ZnI2 [P4_2/nmc] by LDA => theoretical band gap Eg 2.20 eV; vs experiment: ZnI2 (I41/acd): band gap 4.75 eV
NbS2, neutral S vacancy in a sheet, 36-atom cell by LDA (remark: doubtful) => DOS near EF (about ±0.4 eV) 0.549 states/eV per atom
ScNbInC [P6_3mc], neutral Nb on the In site, 32-atom cell by LDA => DOS near EF (about ±0.4 eV) 0.532 states/eV per atom
MgCd3O4 [P3m1] by GGA-PBEsol => formation energy per atom -1.41 eV atom⁻¹